Computed values

KTl (space group P63/mmc)
functional: HSE06
remark: doubtful: it includes the strain energy of another functional's geometry
formation energy: -0.08 eV atom⁻¹
experiment: KTl (Cmce): formation enthalpy = -0.293 eV/atom (298 K)

Sn₂Ge₃SeTe₄ (space group #44), (010) slab, 12.0 Å slab
functional: PBEsol
surface energy γ: 0.18 J m⁻²

Sr₂OsH₆ (space group #225), (110) slab, 5.3 Å slab
functional: BLYP
VBM depth below vacuum: 3.32 eV

ScZr2Co (space group Pnma), (100) surface, 9.2 Å film
functional: r2SCAN+rVV10
vacuum work function: 3.58 eV